[DFT (r2SCAN)] orthorhombic In₂Ga₃P₃S₃ (Pmm2), (0 1 0) slab: valence band maximum below the vacuum level = 6.08 eV
[r2SCAN+U] monoclinic Ba₂Ti₁₃O₂₂ (Cc), (0 1 0) slab (remark: with the H2O split): E_ads(H₂O) on a metal or metalloid ion = -1.53 eV, ΔΔE_ads(H₂O − NH₃) at a metal/metalloid ion site = -0.18 eV